Calculated properties

Compound, Functional, Remark, Result
fluorine interstitial defect in amorphous In-Ga-Zn oxide of metal composition In:Ga:Zn = 1:3:6, r2SCAN, a learned potential made the glass; not checked against measurements; a lower hop is often missed; one hop doesn't show how mobile it is, "standard deviation across sites of the lowest single-hop activation energy of F, charge -1 0.45 eV"
F on O's site in amorphous InGaZnO4 (cooled at 270 K/ps), HSE06, a learned potential made the glass; not checked against measurements; a lower hop is often missed; one hop doesn't show how mobile it is, "standard deviation across sites of the lowest single-hop activation energy of F, charge +1 0.58 eV"
O vacancy occupied by a single H atom in amorphous In-Al-Zn-O (In:Al:Zn = 3:1:2), HISS, a learned potential made the glass; not checked against measurements; in r2SCAN it would probably ionise first at some sites, "σ(Ea,min) over sites for a single metal-to-metal H hop, q = +1 0.60 eV; inter-site standard deviation of the lowest single-step barrier, metal-bound H to hydroxyl, charge +1 0.45 eV"
H interstitial in amorphous In-Ti-O (In:Ti = 5:1), r2SCAN, a learned potential made the glass; not checked against measurements; only 6 of 18 sites gave a value, "inter-site standard deviation of the lowest single-step barrier, metal-bound H to hydroxyl, charge -1 0.34 eV"
F on O's site in amorphous In-Zn oxide (In:Zn = 1:5), HISS, a learned potential made the glass; not checked against measurements; a lower hop is often missed; one hop doesn't show how mobile it is; the sites that gave a value needn't be typical, "standard deviation across sites of the lowest single-hop activation energy of F, charge +1 0.44 eV"
oxygen vacancy (V_O) in amorphous indium silicon zinc oxide with In:Si:Zn = 3:1:2, DD-PBE0, a learned potential made the glass; not checked against measurements; in r2SCAN it would probably ionise first at most sites; a larger cell would probably lower r2SCAN's barrier at most sites, "σ_sites of the minimum single-hop vacancy hopping barrier, q = 0 0.78 eV"
interstitial H in amorphous In2O3 (in cells of 150 atoms), HSE06, a learned potential made the glass; not checked against measurements, "site-to-site standard deviation of the minimum single-hop proton migration barrier to another O, q = +1 0.25 eV"
F interstitial in amorphous In-Ga-O (In:Ga = 1:2), HSE06, a learned potential made the glass; not checked against measurements; a lower hop is often missed; one hop doesn't show how mobile it is, "standard deviation across sites of the lowest single-hop activation energy of F, charge -1 0.40 eV"
O vacancy in amorphous In–Ge–O with a cation ratio In:Ge of 5:1, DD-PBE0, a learned potential made the glass; not checked against measurements; only 10 of 24 sites gave a value; in r2SCAN it would probably ionise first at most sites; a larger cell would probably lower r2SCAN's barrier at most sites, "σ_sites of the minimum single-hop vacancy hopping barrier, q = 0 0.62 eV"